## Si, C_i–Sb_Si pair, +2 charge state, S = 1/2, symmetry close to Cs
PBEsol on HSE06 geometries results
remark: another electronic state than HSE06's
N↑ − N↓ summed over all C atoms: 0.13 electrons
N↑ − N↓ summed over all Sb atoms: 0.00 electrons
N↑ − N↓ summed over all Si atoms: 0.86 electrons

## bare Mo(110) slab, tricarbonyl(cycloheptatriene)molybdenum adsorbed on a full inhibitor layer of butanal (bound by butanal → C4H7O* + ½ H2; 5.9 per nm²), 1.54 nm² supercell, gas pressure 10 Pa
transition-state theory on optB88-vdW//r2SCAN+rVV10 results
remark: not checked against measurements; with estimated vibrations
log10 θ_mol,eq (fractional, non-reactive) at 250 °C: -8.0

## a-SiO2 with 4.1 Si-CH3 groups/nm², etch step (*O)3Si(CH3) + HF(g) → (*O)2SiF(CH3) + *OH (HF breaking the Si-O back bond), reacting Si initially has nearest neighbors O at 1.62, 1.64 and 1.67 Å and C at 1.85 Å and loses its bond to the one at 1.62 Å, 1.45 nm² cell
HSE06-D3(BJ)//r2SCAN+rVV10 results
remark: not checked against measurements; one patch of a glass that a learned potential made; one site of one small amorphous model
reactant adsorption energy (negative if bound): -0.38 eV
reaction energy at the most favourable site found (product relative to separated reactants): -2.07 eV

## gaseous [BMe2(NEtMe)]2
PBE0-D3(BJ) results
B-C bond length (central atom to ligand): 1.611 Å
shortest B-N bond length (center to ligand): 1.631 Å
upper end of the range of central B to ligand N distances: 1.638 Å
intrinsic atomic orbital charge on the central B: 0.25 e
net Bader charge on the B center: 2.02 e
M–M distance, where M is the central atom: 2.250 Å

## rutile TiO2 [P42/mnm], Si_i center
r2SCAN with HSE06 band edges + a polaron self-interaction correction results
remark: a lower state may be missing
zero-phonon energy for hole capture at a centre of charge +3: 3.19 eV
E_rel (h⁺ capture at q = +3): 0.63 eV
mean energy of the phonons coupled to hole capture by a centre of charge +3: 84 meV
lower limit on the Huang–Rhys factor for hole capture by a center of charge +3: 7.5
classical barrier height E_b for nonradiative h⁺ capture at q = +3: 2.62 eV
emission linewidth at 300 K for hole capture by the +3 charge state: 0.56 eV

## gaseous WOCl4, 10 Pa in 100 Pa N2
r2SCAN-D4//PBE0-D3(BJ) results
remark: not checked against measurements
log10 of the thermodynamic equilibrium fraction of formula units found as monomers at T = 100 °C: 0.0
log10 of the thermodynamic equilibrium fraction of formula units found as monomers at T = 200 °C: 0.0
log10 of the thermodynamic equilibrium fraction of formula units found as monomers at T = 300 °C: 0.0
log10 of the thermodynamic equilibrium fraction of formula units found as monomers at T = 400 °C: 0.0

## clean Ge-terminated Si(001)-(2×1), reaction SiH2Cl2(g) → SiHCl2* + H* (dissociative adsorption) at the two atoms of one dimer (bare Ge and bare Ge), surface supercell of 2.36 nm²
RPBE//r2SCAN+rVV10 results
remark: not checked against measurements
adsorption energy before reaction (negative if bound): 0.16 eV
product energy referenced to the separated reactants: -0.78 eV

## gas-phase protolysis Ni(CH2CHCH2)Cp + N2H4 → Ni(NH2NH)Cp + CH3CHCH2
r2SCAN-D4//ωB97X-D3(BJ) results
remark: the same calculation in ωB97M-V missed its lab check on activation energies
activation enthalpy ΔH‡ at 298 K for the singlet pathway from isolated reactants: 46.4 kJ/mol

## an isolated pair of neutral N and Kr atoms, lowest electronic state found, spin-unrestricted
scalar-relativistic r2SCAN results
difference between the numbers of majority- and minority-spin electrons at 1.8 Å: 1
difference between the numbers of majority- and minority-spin electrons at 2 Å: 3
difference between the numbers of majority- and minority-spin electrons at 2.2 Å: 3
difference between the numbers of majority- and minority-spin electrons at 2.4 Å: 3
difference between the numbers of majority- and minority-spin electrons at 2.6 Å: 3
difference between the numbers of majority- and minority-spin electrons at 2.8 Å: 3

## the gas-phase dissociative ionization e⁻ + Si(CF3)3 → Si(CF3)2 + CF3⁺ + 2 e⁻
ωB97M-V//ωB97X-D3(BJ) results
remark: not checked against measurements
thermodynamic threshold (T = 0 K): 11.14 eV

## YAG (Y3Al5O12) [Ia-3d], Mg_Al center, substitutional 16a site bonded to 6 O, mean bond length at the site 1.92 Å, atoms exchanged with the pure elemental phases
HSE results
remark: not checked against measurements
ΔH_f (E_F = E_VBM + E_g/2): 1.94 eV
thermodynamically stable charge state at E_F = E_VBM + E_g/2: -1 e
defect formation energy ΔH_D,q (q = +1, E_F = E_V): 3.52 eV
defect formation energy ΔH_D,q (q = -1, E_F = E_V): 5.08 eV

## low-density amorphous InGaZnO4 (4.75 g/cm³), O atom (bonded to 2 In and 1 Ga; 2.73 Å from the defect) at interstitial H (charge +1; as a hydroxyl; nearest metals Ga at 2.4 Å, Zn at 2.6 Å, Ga at 3.2 Å, In at 3.2 Å and Ga at 3.4 Å)
LAK on r2SCAN geometries results
remark: such values missed their lab check; a learned potential made the glass; includes a lasting rearrangement of the glass
¹⁷O quadrupole coupling C_Q (eQV_zz/h): 4.84 MHz